At the PBEsol level, Ta3V3GaGe [#146] shows a DOS near EF (about ±0.2 eV) of 1.501 states/eV per atom.